[transition-state theory on ωB97M-V//r2SCAN+rVV10] a-SiO₂ slab with 4.1 surface OH per nm², reaction O-H* + BuCN → O-(BuCN·H)* (BuCN = pentanenitrile), in-plane cell area 1.45 nm², pressure of the gas 10 Pa (remark: r2SCAN+rVV10 missed its lab check on sticking probabilities; a lower path may exist; one patch of a glass that a learned potential made; the product can fall back, so it assumes a further step that takes 1 s; the slab has a lower form): log10 of the net rate per site in s⁻¹, ignoring competing reactions (150 °C) = -12.0, log10 of the net rate per site in s⁻¹, ignoring competing reactions (250 °C) = -12.0, log10 of the net rate per site in s⁻¹, ignoring competing reactions (350 °C) = -12.5, log10 of the net rate per site in s⁻¹, ignoring competing reactions (450 °C) = -12.8